r²SCAN run on trigonal Hf2Ru5Ga2 (10-10) surface (P-3m1, #164) finished: surface energy = 2.39 J m-2
r²SCAN+U run on triclinic Sr2Ca3V3O13 (01-1) surface (P-1, #2) finished: energy of adsorption Ead of H bound to an anion = 0.14 eV